First-principles data

A substitutional arsenic impurity complexed with a substitutional platinum impurity in diamond cubic silicon (M_tot = 1 μ_B at q = 0, M_tot = 2 μ_B at q = -1) was studied in hybrid DFT (HSE06) (remark: the spin is unsure), where its mass-weighted lattice relaxation ΔQ between the 0 and -1 charge states equals 1.55 amu^½ Å and its maximum atomic displacement between charge states 0 and -1 equals 0.09 Å. H_i near the a-La2O3/a-SiO2 interface (interface 1, depth 4.0 Å into a-La2O3, CN(La) = 1 and CN(O) = 1 for charge +1, CN(La) = 3 for charge -1) was studied in hybrid DFT (HSE06) (remark: one site in one model; includes a wider rearrangement of the stack; this method missed its lab check), where its (+1/-1) charge transition level above the VBM of amorphous La2O3 equals 3.36 eV, its depth of the (+1/-1) defect level below the conduction band edge of amorphous La2O3 equals 1.36 eV, its (+1/-1) charge transition level above the VBM of amorphous SiO2 equals 5.48 eV and its depth of the (+1/-1) defect level below the conduction band edge of amorphous SiO2 equals 1.99 eV. Within optB86b-vdW on r²SCAN geometries, hafnium diffusion via vacancies in RuTi (Pm-3m) (Hf substituting for Ru together with an Ru vacancy as the initial state, whose lowest-energy solute-vacancy complex places Hf on an Ti site) (remark: not checked against measurements; a structure wasn't relaxed in its final electronic state; may not be converged with the cell's size; the host rearranges differently round the pair and the lone vacancy) is found to have an impurity–vacancy binding energy (positive if attractive) of 0.72 eV. Within DFT (PBEsol), the band of the twist of NH2 bonded to Hf and Si (the higher in wavenumber of 2 such; one mode per cell) at the reacting site after the step N-H* + N-HfCl3* → (N)2HfCl2* + HCl (earlier: HfCl4 binds at N-H and loses Cl as HCl) on (0001) face of beta-Si3N4 carrying 6.0 NH2 sites and 6.0 NH sites per nm² (1.5 nm² supercell) (remark: not checked against measurements; another conformer than in r2SCAN+rVV10; the product may have lower forms; rough, from few k-points) is found to have an IR intensity per cell summed over both in-plane directions of 130 km/mol. A boron-for-carbon substitution complexed with a scandium-for-silicon substitution in 4H-silicon carbide (4H polytype, charge -1, spin 1/2, on the hexagonal site of C and the quasi-cubic site of Si, about Cs symmetry, nucleus: Sc with 3 C at 2.11 to 2.15 Å and 1 B at 2.15 Å, part of the defect, 2.15 Å from the atom with the most spin) was studied in PBEsol on HSE06 geometries (remark: not checked against measurements), where its e²qQ/h of ⁴⁵Sc equals -16.1 MHz. Within DFT (r2SCAN), an O atom (bonded to 1 In and 2 Ga; 2.94 Å from the defect) at an O vacancy holding one H (charge +1; as H on metal; the missing O was bonded to 1 In and 2 Ga; nearest metals Ga at 1.9 Å, In at 2.3 Å, Ga at 2.8 Å, In at 3.5 Å and In at 3.6 Å) in amorphous In-Ga-O with In:Ga = 1:1 (remark: not checked against measurements; a learned potential made the glass; without the cell's charged background, about 0.2 eV higher per unit of positive charge; with the core hole its sign may differ) is found to have an initial-state chemical shift of the O 1s binding energy from its mean in the defect-free film of 0.09 eV and an O 1s binding energy shift in the initial-state approximation, relative to the same atom without the defect of -0.21 eV. Within r²SCAN ΔSCF on HSE06+D3(BJ) geometries, an S atom (bonded to 3 Mo at 2.35 to 2.37 Å; 3.1 Å from the defect's centre; 1.5 Å into the monolayer MoS2 from the other interface) at an S vacancy (charge -1; spin moment 1 μB; 1.5 Å into the monolayer MoS2 from the interface) in a stack of amorphous HfO2 film on a monolayer of MoS2 (remark: atoms' shifts narrowly missed their lab check; one small model of the interface; the mean of any spin-split line) is found to have a ΔBE (S 2p, same atom, with defect minus without) of -0.47 eV. Within binary-encounter-Bethe (BEB) theory on Hartree-Fock orbitals with an ωB97M-V threshold, gaseous NiCl2(NHMe2) (name: dichloro(dimethylamine)nickel) (remark: not checked against measurements; its ionization threshold is unsure) is found to have a Maxwellian electron-impact ionization rate coefficient at Te = 2 eV of 2.8e-16 m³/s. A manganese-for-titanium substitution in titanium monosilicide (Pnma) was studied in RPBE on r²SCAN geometries (remark: not checked against measurements), where its dissolution energy of Mn with elemental bulk Mn and Ti as reference states equals 1.61 eV. Within DFT (r2SCAN), an O atom (bonded to 3 In and 1 Ga; 2.90 Å from the defect) at interstitial H (charge +1; as a hydroxyl; nearest metals Ga at 2.5 Å, In at 2.6 Å, Ga at 2.6 Å, In at 2.7 Å and In at 2.8 Å) in amorphous In-Ga-Zn oxide (In:Ga:Zn = 3:2:1) (remark: not checked against measurements; a learned potential made the glass; without the cell's charged background, about 0.2 eV higher per unit of positive charge; with the core hole its sign may differ) is found to have an initial-state chemical shift of the O 1s binding energy from its mean in the defect-free film of 0.49 eV and an O 1s binding energy shift in the initial-state approximation, relative to the same atom without the defect of -0.19 eV. Within LAK on r²SCAN geometries, an O atom (bonded to 2 Ga and 2 Zn; 2.74 Å from the defect) at an O vacancy holding one H (charge +1; as H on metal; the missing O was bonded to 2 Ga and 1 Zn; nearest metals Ga at 1.6 Å, Zn at 2.6 Å, Ga at 2.7 Å, Ga at 2.9 Å and Ga at 3.1 Å) in a-In–Ga–Zn–O with cation ratio In:Ga:Zn = 1:2:1 (remark: such values missed their lab check; a learned potential made the glass) is found to have a C_Q(¹⁷O) of 1.50 MHz. A gallium-for-aluminum substitution complexed with a zirconium-for-aluminum substitution in α-aluminum oxide (charge 0, spin 1/2, about C1 symmetry, nucleus: Zr with 6 O at 2.00 to 2.19 Å, part of the defect and with the most spin) was studied in r²SCAN on HSE06 geometries (remark: not checked against measurements; this charge is never the stable one), where its ⁹¹Zr quadrupole coupling constant CQ equals -44.5 MHz.